[r2SCAN+rVV10 on r2SCAN geometries] hydroxylated monoclinic HfO₂(1̄11) with 2.3 singly coordinated and 2.3 bridging OH groups per nm², one impact of a neutral 25 eV Ar atom, incident along the normal, on a line that passes 0.89 Å from O 1.8 Å below the top and 1.97 Å from O 1.3 Å below the top, slab at 0 K (remark: not checked against measurements; one trajectory, not a mean; too near zero to tell its sign): energy of the relaxed post-impact slab and all outgoing species at rest, relative to the initial slab plus the isolated projectile = 0.19 eV
[r²SCAN] Ti2N (P42/mnm), S trapped at a vacancy of N, S next to 6 Ti: QTAIM atomic charge q(S) = -2.01 e, volume of the S atom's Bader basin = 19.2 Å3
[ωB97M-V//ωB97X-D3(BJ)] the gas-phase ligand exchange PtCl2(CO)2 + GeH4 → PtHCl(CO)2 + GeH3Cl (remark: not checked against measurements): enthalpy of the singlet transition state for step 2 of 2 relative to the separated reactants at 298 K = 94.8 kJ mol⁻¹
[r²SCAN] a-In–Ga–Zn–O with cation ratio In:Ga:Zn = 3:1:1, In atom (bonded to 5 O; 3.33 Å from the defect) at an O vacancy holding two H (charge 0; as two H on metals; the missing O was bonded to 2 In and 1 Ga; nearest metals In at 1.8 Å, Ga at 2.0 Å, In at 2.9 Å, Zn at 3.1 Å and In at 3.3 Å) (remark: not checked against measurements; a learned potential made the glass; includes a lasting rearrangement of the glass; with the core hole its sign may differ): initial-state In 1s core-level shift (CLS) from the mean In binding energy in the defect-free film = 0.75 eV, In 1s BE shift (initial state only, same atom, defective minus pristine) = 0.44 eV
[r2SCAN+rVV10] α-cristobalite SiO₂(101) surface with 4.9 single silanol groups per nm², band of the Si-O stretch of OH bonded to Si (one mode per cell) at the reacting site after the step O-H* + Hf(OEt)4 → O-Hf(OEt)3* + EtOH, 1.6 nm² cell (remark: not checked against measurements; the product may have lower forms): infrared band strength per cell for out-of-plane polarisation = 58 km/mol
[transition-state theory on r2SCAN+rVV10] amorphous hydrogenated silicon with 10 at.% hydrogen content (simulated as H₁₂Si₁₀₈), reaction Si-H + CH3OH → Si-OCH3 + H2 of one molecule with one Si-H bond, at one 1.5 Å bond picked for a low transition state, with the attacked Si bonded to H at 1.50, Si at 2.35, Si at 2.45 and Si at 2.49 Å, and the leaving H to 1 Si (remark: not checked against measurements; a learned potential made the glass; other bonds change too; no tunnelling or back reaction): base-10 logarithm of the ZPE-inclusive rate prefactor in s⁻¹ at 25 °C = 12.8, log10 of the reaction rate constant k in s⁻¹ at 400 °C, starting from the molecular precursor state beside the bond = -0.5, base-10 logarithm of the ZPE-inclusive rate prefactor in s⁻¹ at 400 °C = 12.1, log10 of the reaction rate constant k in s⁻¹ at 900 °C, starting from the molecular precursor state beside the bond = 4.7, base-10 logarithm of the ZPE-inclusive rate prefactor in s⁻¹ at 900 °C = 11.9
[ωB97X-D3(BJ)] gas-phase insertion TaH3Cp2 + GeH2 → TaH2(GeH3)Cp2: interatomic distance of the former Ta–H bond in the product = 3.65 Å, Ta-H Mayer BO (cleaved bond, product) = 0.02, interatomic distance R(Ta-Ge) of the newly created bond in the product = 2.64 Å, Mayer bond order of the new Ta-Ge bond in the product = 0.98, interatomic distance R(Ge-H) of the newly created bond in the product = 1.56 Å, Mayer bond order of the new Ge-H bond in the product = 0.93
[RPBE on r2SCAN geometries] Pd₂Si (palladium silicide) (P6̄2m, no. 189), Mo dopant on a Si site (Mo_Si), the lowest of the inequivalent sites, rich limits set by the pure elements or spontaneous vacancies, ignoring other compounds (remark: not checked against measurements): heat of solution of bulk molybdenum at the Pd-rich limit = 1.29 eV, heat of solution of bulk molybdenum at the Si-rich limit = 3.27 eV
[HSE] monoclinic ZrO₂ (P2₁/c, no. 14), complex formed by a Ca dopant on a Zr site and a Nb dopant on a Zr site (Ca_Zr–Nb_Zr), in its lowest form at each charge (remark: the pair may not be bound; not checked against measurements): (-2/-3) CTL above the VBM = 4.90 eV, pressure coefficient of ε(-2/-3) − EV = 26 meV/GPa, pressure coefficient of the depth of the (-2/-3) charge transition level below the conduction band edge = -29 meV/GPa
[HSE] Al₇BN₈ (Cm, no. 8), Na dopant on an Al site (Na_Al), an ordered alloy, on the 4b site with 4 N neighbours at a mean 1.90 Å (remark: this charge state isn't settled): r_min(Na–N), charge state q = +2 = 2.15 Å, displacement of Na from the lattice site in charge state +2 = 0.96 Å, r_min(Na–N), charge state q = +1 = 2.12 Å, displacement of Na from the lattice site in charge state +1 = 0.80 Å, r_min(Na–N), charge state q = -1 = 2.17 Å, displacement of Na from the lattice site in charge state -1 = 0.10 Å
[HSE06 on r2SCAN geometries] WS₂ (tungsten sulfide), recoiling S atom, 2H polytype, bonded to 3 W, 150-atom cell at 0 K, at r2SCAN+rVV10's lattice, kicked along [0.7 0.3 -1 0.48], 31° from pointing at a bonded neighbour, on a line that passes 0.8 Å from the S atom 4.4 Å ahead, one trajectory after a recoil of 56.3 eV (remark: not checked against measurements): total formation energy of the relaxed residual defects = 6.57 eV
[r2SCAN ΔSCF on r2SCAN+rVV10 geometries] bare cubic TaN(100), distorted, W atom (bonded to 6 F, and to N and Ta of the surface) of intact adsorbed WF6, coverage 0.65 per nm² (remark: its lab check passed, but had no case like this; the thin slab distorts; the surface is metastable, as it has a lower form; a lower magnetic state wasn't used; the slab is probably too thin, so it may be 0.4 eV off; its calibration, in a metal, may not carry over; a bond of the surface opens; less sure for a transition metal in a compound): W 4f7/2 BE (vs. EF, one-point calibration to experiment) = 33.50 eV
[r2SCAN+rVV10] Si(100)-(2×1) with a monolayer of hydrogen (one H on every dimerized Si), reaction Si-H* + Ti(NMe2)4 → Si-NMe2* + TiH(NMe2)3 (ligand's swap with surface hydrogen), 1.18 nm² cell: difference in surface-normal dipole per cell, reacted surface without any gaseous product minus the step's starting surface (positive towards the vacuum) = 0.19 e Å
[ωB97M-V/C-PCM//B3LYP-D4] Zr–O bond cleavage by H₃PO₄ in the zirconium silicate cluster model Zr(OSiH₃)₂(OH)-OSiH₃ in aqueous solution, 3 further explicit waters, etchant at 1 mol/L, a path on which the metal first binds the new group (remark: this method missed its lab check; the change with temperature is unreliable; the metal has fewer neighbors than in many solids, so may react far more easily than its film; the metal may hold too few waters; ωB97M-V's barriers on metals are below measured ones; forms with a further bridge, which can be much lower, were left out): log10 of the reaction rate per bond in 1/s from the Eyring equation at 80 °C with 1 M etchant = 3.1, log10 of the reaction rate per bond in 1/s from the Eyring equation at 160 °C with 1 M etchant = 5.0
[r²SCAN] amorphous In-Ga-Zn oxide (In:Ga:Zn = 1:2:1), Ga atom (bonded to 4 O; 3.38 Å from the defect) at an O vacancy holding one H (charge -1; as H on metal; the missing O was bonded to 1 In, 1 Ga and 1 Zn; nearest metals Zn at 1.7 Å, Ga at 1.9 Å, In at 2.6 Å, Ga at 3.0 Å and Ga at 3.4 Å) (remark: such values missed their lab check; a learned potential made the glass; it may ionize in a larger cell; metals trap two of the electrons, and in HSE06 such forms are almost never as stable as charge +1): C_Q(⁷¹Ga) = 11.6 MHz, EFG asymmetry parameter η = 0.70
[G0W0@ωB97X-D3(BJ)//ωB97X-D3(BJ)] gaseous ZnMe(OiPr), name: isopropoxo(methyl)zinc: binding energy of occupied level 1, counted from the highest, with levels of like energy grouped = 9.5 eV
[r2SCAN+rVV10] β-phase Si₃N₄ (0001) surface functionalized with NH₂ at 6.0 groups/nm² and NH at 6.0 groups/nm², etch step (*N)2ZrF2 + HF(g) → (*N)ZrF3 + *NH (HF breaking the Zr-N back bond; once the site has reacted with 1 HF; Zr in place of the reacting Si atom; the site also has a dative bond to *NH; the site also has a dative bond to *NH2), 1.50 nm² cell (remark: the saddle covers only a later part of the step; the saddle may be that of another motion): calculated thin-slab band gap including surface states at the transition state = 4.00 eV
[RPBE//rev-vdW-DF2] reaction Al(Me-amd)(C2H5)* → Al(C2H5)* + Me-amd* on Al/Cu-terminated η2-CuAl(001) (axes b < c < a), Me-amd: N,N'-dimethylacetamidinate: transition-state energy relative to the adsorbed reactant = 0.80 eV
[HSE06 on r2SCAN+rVV10 geometries] Mg-doped wurtzite ZnS with Mg on 8.33% of cation sites, stress-free, one quasi-random Zn44Mg4S48 cell (remark: this method missed its lab check): calculated VBM–CBM gap (counting any defect levels) = 3.6 eV
[HSE06 on r2SCAN geometries] amorphous oxide of In and Zn in the atomic ratio 1:3, O atom (bonded to 4 Zn; 3.29 Å from the defect) at an O vacancy holding one H (charge +1; as H on metal; the missing O was bonded to 2 In and 2 Zn; nearest metals Zn at 1.9 Å, Zn at 2.2 Å, In at 2.4 Å, In at 2.4 Å and Zn at 3.1 Å) (remark: such values missed their lab check; a learned potential made the glass): ¹⁷O quadrupole coupling constant (C_Q) = -2.58 MHz
[HSE06 on r2SCAN geometries] amorphous Ga-Zn oxide (Ga:Zn = 2:1), Zn atom (bonded to 5 O; to 4 O without the defect; 2.40 Å from the defect) at interstitial H (charge +1; as a hydroxyl; nearest metals Ga at 2.3 Å, Zn at 2.4 Å, Ga at 2.5 Å, Ga at 2.5 Å and Zn at 2.6 Å) (remark: such values missed their lab check; a learned potential made the glass): ⁶⁷Zn quadrupolar coupling constant C_Q = -30.0 MHz
[GGA-PBEsol] bare ruthenium (0001) substrate, band of the symmetric Ru-B stretch of B bonded to three Ru (one mode per cell) at the reacting site after the step BH3 → BH2* + H*, 1.0 nm² cell (remark: such values missed their lab check in r2SCAN+rVV10; the product may have lower forms): harmonic normal-mode frequency = 561 1/cm
[harmonic transition-state theory on optB88-vdW//rev-vdW-DF2] reaction Rh(C2H4)2(Cp)* → Rh(cyclo[CCHCHCHCH])(C2H4)2* + H* on Rh(211) precovered with 7.9 NH per nm², 1.78 nm² cell (remark: the same calculation in rev-vdW-DF2 missed its lab check on clean surfaces' barriers; may be too fast, as any rise to the separated fragments isn't counted): log10(k1/s⁻¹), forward step, T = 200 °C = 2.4, log10(k1/s⁻¹), forward step, T = 300 °C = 4.1, log10(k1/s⁻¹), forward step, T = 400 °C = 5.3, log10 of the reactive sticking coefficient at 300 °C, neglecting site blocking by the layer = -5.0
[RPBE ΔSCF on r2SCAN+rVV10 geometries] bare Ta(110), C atom (bonded to H and 2 C, and to 3 Ta of the surface; one of 2 alike) of intact adsorbed HfCp(NMe2)3, coverage 0.81 per nm² (remark: its lab check passed, but had no case like this; partly dissociated, with a bond stretched by over 18%): C 1s BE (vs. EF, one-point calibration to experiment) = 284.76 eV